Calculated properties

LDA on r2SCAN+rVV10 geometries predicts that a free-standing (110) film of 6 cation layers cut from tetragonal (P42/nmc) ZrO2 (indexed on a 3.6 × 3.6 × 5.2 Å cell, at +3% biaxial strain, bare, held to its symmetry) (remark: not checked against measurements; keeps its phase only while its symmetry is held) has an E_surf (mean of both faces, relative to the equally strained crystal) of 2.29 J/m², an energy with respect to strain-free monoclinic bulk (P21/c) of 853.7 meV per cation and an absolute difference in E_vac between the top and bottom surfaces of 0.01 eV. r2SCAN+rVV10 gives a free-standing (112) film of 8 cation layers cut from tetragonal (P42/nmc) Hf0.5Zr0.5O2 (indexed on a 3.6 × 3.6 × 5.2 Å cell, Hf and Zr in alternate planes, with 1 H2O taken up on each face per 37 Å² cell) (remark: this method missed its lab check; it may have no barrier to the lower form; only metastable) an E_surf (mean of both faces, relative to the crystal and free H2O at 0 K) of 0.90 J/m². r2SCAN+rVV10 predicts that an unsupported (100) nanosheet comprising 6 cationic layers of antipolar Pbca-HfO₂ (indexed on a 10.0 × 5.2 × 5.0 Å cell, with 4 H2O taken up on each face per 26 Å² cell) (remark: this method missed its lab check) has an E_surf (mean of both faces, relative to the crystal and free H2O at 0 K) of -1.00 J/m² and an E_ads per H₂O on the clean slab (negative if exothermic) of -1.383 eV.